baddeleyite (ZrO2), Ge_{Zr}-Ge_{Zr} complex, charge +1, spin 1/2, about Ci symmetry, nucleus: Zr with 7 O at 2.04 to 2.29 Å, 4.81 Å from the atom with the most spin, mean of 2 alike by r²SCAN on HSE06 geometries (remark: the isotropic part is numerically unsure by about 3 MHz; the isotropic part lacks core polarization; in a test radical the isotropic part was over 25% off the all-electron value) → isotropic ⁹¹Zr hyperfine coupling a 0.56 MHz